Simulation summary

- L10 NiCo [P4/mmm]: r2SCAN (remark: metallic, and in good metals electrons carry most of the heat) electronic thermal conductivity at 300 K from the Wiedemann–Franz law (PBEsol) 390 W/m-K, bulk/shear modulus ratio 2.47, speed of sound (longitudinal) 6.13 km/s, shear wave velocity 3.14 km/s, Debye sound velocity vD 3.52 km/s, T_Debye 477 K, minimal lattice thermal conductivity (k_min) 1.4 W/m-K
- V₃MoRu₂ intermetallic [P4/mmm]: r2SCAN (remark: metallic, and in good metals electrons carry most of the heat) Wiedemann–Franz estimate of κe at T = 300 K 14 W/m-K, bulk/shear modulus ratio 2.31, speed of sound (longitudinal) 6.63 km/s, shear wave velocity 3.47 km/s, Debye sound velocity vD 3.89 km/s, T_Debye 484 K, minimal lattice thermal conductivity (k_min) 1.3 W/m-K
- LaMg₂Pt₂ intermetallic [I4/mmm]: r2SCAN (remark: metallic, and in good metals electrons carry most of the heat) Wiedemann–Franz estimate of κe at T = 300 K 54 W/m-K, bulk/shear modulus ratio 3.93, speed of sound (longitudinal) 3.67 km/s, shear wave velocity 1.60 km/s, Debye sound velocity vD 1.81 km/s, T_Debye 195 K, minimal lattice thermal conductivity (k_min) 0.50 W/m-K
- strontium calcium indium nitride (Sr₂CaInN) [P4/mmm]: r²SCAN+rVV10 (remark: metallic, and in good metals electrons carry most of the heat) r²SCAN Wiedemann-Franz electronic thermal conductivity κel at 300 K 9.9 W/m-K, bulk/shear modulus ratio 1.43, speed of sound (longitudinal) 4.59 km/s, shear wave velocity 2.76 km/s, Debye sound velocity vD 3.06 km/s, T_Debye 302 K, minimal lattice thermal conductivity (k_min) 0.62 W/m-K
- Ag₂CuAl intermetallic [P4mm]: r2SCAN (remark: metallic, and in good metals electrons carry most of the heat) Wiedemann–Franz estimate of κe at T = 300 K 130 W/m-K, bulk/shear modulus ratio 3.10, speed of sound (longitudinal) 4.47 km/s, shear wave velocity 2.12 km/s, Debye sound velocity vD 2.39 km/s, T_Debye 288 K, minimal lattice thermal conductivity (k_min) 0.79 W/m-K
- V₅In intermetallic [Cmmm]: r2SCAN (remark: metallic, and in good metals electrons carry most of the heat) Wiedemann–Franz estimate of κe at T = 300 K 13 W/m-K, bulk/shear modulus ratio 1.69, speed of sound (longitudinal) 5.88 km/s, shear wave velocity 3.38 km/s, Debye sound velocity vD 3.76 km/s, T_Debye 454 K, minimal lattice thermal conductivity (k_min) 1.2 W/m-K
- SrMgCu₂Zn₂ intermetallic [P3̄m1]: r2SCAN (remark: metallic, and in good metals electrons carry most of the heat) Wiedemann–Franz estimate of κe at T = 300 K 85 W/m-K, bulk/shear modulus ratio 1.95, speed of sound (longitudinal) 4.29 km/s, shear wave velocity 2.37 km/s, Debye sound velocity vD 2.64 km/s, T_Debye 293 K, minimal lattice thermal conductivity (k_min) 0.70 W/m-K
- CaYPt₂ intermetallic [P4/mmm]: r2SCAN (remark: metallic, and in good metals electrons carry most of the heat) Wiedemann–Franz estimate of κe at T = 300 K 110 W/m-K, bulk/shear modulus ratio 2.29, speed of sound (longitudinal) 3.70 km/s, shear wave velocity 1.94 km/s, Debye sound velocity vD 2.17 km/s, T_Debye 234 K, minimal lattice thermal conductivity (k_min) 0.55 W/m-K
- YPdZnGa₂ intermetallic [I4̄m2]: r2SCAN (remark: metallic, and in good metals electrons carry most of the heat) Wiedemann–Franz estimate of κe at T = 300 K 34 W/m-K, bulk/shear modulus ratio 2.99, speed of sound (longitudinal) 4.49 km/s, shear wave velocity 2.16 km/s, Debye sound velocity vD 2.43 km/s, T_Debye 276 K, minimal lattice thermal conductivity (k_min) 0.71 W/m-K
- Mg₄IrCu intermetallic [I422]: r2SCAN (remark: metallic, and in good metals electrons carry most of the heat) Wiedemann–Franz estimate of κe at T = 300 K 38 W/m-K, bulk/shear modulus ratio 1.84, speed of sound (longitudinal) 4.82 km/s, shear wave velocity 2.71 km/s, Debye sound velocity vD 3.01 km/s, T_Debye 342 K, minimal lattice thermal conductivity (k_min) 0.83 W/m-K
- Zr8C4O3 [C2/m]: r2SCAN (remark: metallic, and in good metals electrons carry most of the heat) Wiedemann–Franz estimate of κe at T = 300 K 15 W/m-K, bulk/shear modulus ratio 1.61, speed of sound (longitudinal) 7.35 km/s, shear wave velocity 4.28 km/s, Debye sound velocity vD 4.75 km/s, T_Debye 595 K, minimal lattice thermal conductivity (k_min) 1.6 W/m-K
- NbWB [Cmcm]: r2SCAN (remark: metallic, and in good metals electrons carry most of the heat) Wiedemann–Franz estimate of κe at T = 300 K 55 W/m-K, bulk/shear modulus ratio 1.60, speed of sound (longitudinal) 6.59 km/s, shear wave velocity 3.84 km/s, Debye sound velocity vD 4.26 km/s, T_Debye 541 K, minimal lattice thermal conductivity (k_min) 1.4 W/m-K
- CaCu₂Al₃ intermetallic [P6/mmm]: r2SCAN (remark: metallic, and in good metals electrons carry most of the heat) Wiedemann–Franz estimate of κe at T = 300 K 84 W/m-K, bulk/shear modulus ratio 1.30, speed of sound (longitudinal) 6.67 km/s, shear wave velocity 4.11 km/s, Debye sound velocity vD 4.53 km/s, T_Debye 525 K, minimal lattice thermal conductivity (k_min) 1.3 W/m-K
- hafnium tantalum aluminum carbide (Hf₃TaAl₂C₂) [P3m1]: r2SCAN (remark: metallic, and in good metals electrons carry most of the heat) Wiedemann–Franz estimate of κe at T = 300 K 30 W/m-K, bulk/shear modulus ratio 1.33, speed of sound (longitudinal) 5.53 km/s, shear wave velocity 3.39 km/s, Debye sound velocity vD 3.74 km/s, T_Debye 443 K, minimal lattice thermal conductivity (k_min) 1.1 W/m-K
- Cu3Au-type Ir₃Ta: r2SCAN (remark: metallic, and in good metals electrons carry most of the heat) Wiedemann–Franz estimate of κe at T = 300 K 94 W/m-K, bulk/shear modulus ratio 1.53, speed of sound (longitudinal) 5.57 km/s, shear wave velocity 3.29 km/s, Debye sound velocity vD 3.65 km/s, T_Debye 442 K, minimal lattice thermal conductivity (k_min) 1.1 W/m-K
- CaLaAgAu intermetallic [F4̄3m]: r2SCAN (remark: metallic, and in good metals electrons carry most of the heat) Wiedemann–Franz estimate of κe at T = 300 K 28 W/m-K, bulk/shear modulus ratio 2.77, speed of sound (longitudinal) 3.34 km/s, shear wave velocity 1.65 km/s, Debye sound velocity vD 1.85 km/s, T_Debye 187 K, minimal lattice thermal conductivity (k_min) 0.42 W/m-K